1. amorphous InGaZnO$_{4}$ with a low mass density of 5.53 g cm⁻³, O atom (bonded to 3 Ga and 1 Zn; 3.90 Å from the defect) at interstitial H (charge +1; as a hydroxyl; nearest metals Zn at 2.3 Å, Zn at 2.4 Å, In at 2.5 Å, Ga at 2.7 Å and Ga at 3.4 Å): LAK on r2SCAN geometries (remark: such values missed their lab check; a learned potential made the glass) C_Q(¹⁷O) 2.51 MHz